an N-site dangling bond with two Si back-bonds occupied by S instead of N, near the Si3N4/Si(001) interface (4.1 Å into the a-Si3N4 from interface 2) was studied in DFT-r2SCAN (remark: one site in one model; not checked against measurements), where its passivation reaction energy (negative if exothermic) exchanging atoms with orthorhombic S8 and N2 molecules (Fermi level at mid-gap of Si) equals 0.63 eV.